With HISS, we obtain for ErVO4 [I41/a] a magnetic moment of 0.5 μB per atom.
Calculations on a (110) slab of MnFe3Ni intermetallic [I4mm, #107] (7.9 Å film) with SOGGA yield a magnetic moment of 1.9 μB per atom.
Calculations on the (111) surface of UAl3 [Pm-3m] (4.9 Å film) with LDA (VWN) (remark: not the ground state) yield a magnetic moment of 0.6 μB per atom.
Calculations on the (001) surface of CrPd4 [I4/m] (5.8 Å film) with r²SCAN (remark: not the ground state) yield a magnetic moment of 0.7 μB per atom.
Calculations on MnIr3 intermetallic [P63/mmc, #194] with GGA-PBEsol (remark: not the ground state) yield a magnetic moment of 0.4 μB per atom.
Calculations on the (010) surface of Ta2VO6 [C2/m] (3.7 Å film) with TM yield a magnetic moment of 0.3 μB per atom.
With GGA-PBEsol, we obtain for a (11-20) slab of Fe2Co2Ni intermetallic [R3m, #160] (6.2 Å film) a magnetic moment of 1.9 μB per atom.
Calculations on thulium palladium silicide (TmPd2Si2) [I4/mmm, #139] with HSE yield a magnetic moment of 0.2 μB per atom.
Calculations on the Cs2IrCl4Br2(100) surface [I4/mmm, #139] (11.1 Å film) with GGA-PBEsol yield a magnetic moment of 0.1 μB per atom.
Calculations on the PbFCl-type GdOCl(100) surface (3.9 Å film) with HSE03 yield a magnetic moment of 2.3 μB per atom.
Calculations on a (110) slab of Pt2Ni3 intermetallic [I4/mmm, #139] (3.8 Å film) with HSEsol (remark: doubtful: the cells may be in different spin or electronic states, so their differences needn't come from the stated change) yield a magnetic moment of 0.8 μB per atom.
With HSEsol, we obtain for a (110) slab of MnCo3Ga4 intermetallic [P4/mmm, #123] (7.9 Å film) a magnetic moment of 1.0 μB per atom.
Calculations on a (110) slab of FeCo2Pt intermetallic [P4mm, #99] (7.4 Å film) with GGA-PBEsol yield a magnetic moment of 1.7 μB per atom.
Calculations on Fe5Ag2Pt2Ni intermetallic [Pmm2, #25] with r²SCAN yield a magnetic moment of 1.7 μB per atom.
Calculations on a (100) film of strontium copper oxide (SrCuO2) (about 9 Å thick, with Ni for the outermost Cu) with GGA-PBEsol yield a magnetic moment of 0.1 μB per atom.
Calculations on Ag2Fe2Rh8AlGa3 [I4/mmm] with MS1 yield a magnetic moment of 0.6 μB per atom.
With WC, we obtain for a (100) slab of TiFePt2 intermetallic [I4/mmm, #139] (5.8 Å film) (remark: doubtful) a magnetic moment of 0.5 μB per atom.
Calculations on a (010) film of barium iridium oxide (Ba3IrO6) (about 12 Å thick (on the ordered crystal's own axes), with Se for the outermost O) with HSE yield a magnetic moment of 0.2 μB per atom.
Calculations on RhPt2Zn [R-3m] with HSE yield a magnetic moment of 0.4 μB per atom.
Calculations on westerveldite (FeAs) with GGA-PBEsol (remark: not the ground state) yield a magnetic moment of 0.2 μB per atom.
With HSEsol, we obtain for a sheet of VTeSe4 [C2/m, #12] (4 layers) a magnetic moment of 0.2 μB per atom.
With MVS, we obtain for chromium aluminum selenide (CrAlSe3) [Cmc21, #36] a magnetic moment of 0.6 μB per atom.
Calculations on the (100) surface of CoPtNi2 [I-4m2] (5.4 Å film) with r²SCAN yield a magnetic moment of 1.1 μB per atom.
Calculations on the (110) surface of UAs [Pm-3m] (9.8 Å film) with DFT-LDA yield a magnetic moment of 1.2 μB per atom.
Calculations on a (010) slab of manganese boride (MnB4) [Pnnm, #58] (16.0 Å film) with HSE (remark: doubtful) yield a magnetic moment of 0.2 μB per atom.
Calculations on a (0001) film of La (about 15 Å thick, with Ce for the outermost La) with GGA-PBEsol yield a magnetic moment of 0.3 μB per atom.
With HISS, we obtain for a (001) slab of CaCo4In6 intermetallic [I-42m, #121] (4.8 Å film) a magnetic moment of 0.7 μB per atom.
Calculations on the (100) surface of UPb2 [Cmmm] (6.7 Å film) with DFT-LDA yield a magnetic moment of 0.4 μB per atom.
With MS0, we obtain for Fe2Mn intermetallic [P-3m1, #164] a magnetic moment of 1.7 μB per atom.
Calculations on the (10-10) surface of WCo4Al [P-3m1] (8.0 Å film) with HISS yield a magnetic moment of 1.3 μB per atom.
Calculations on the (100) surface of FePdP [P4/nmm] (5.4 Å film) with r²SCAN+rVV10 yield a magnetic moment of 0.8 μB per atom.
Calculations on a sheet of MnTeMoO6 [P21212, #18] (2 layers) with HSE03 (remark: not the ground state) yield a magnetic moment of 0.6 μB per atom.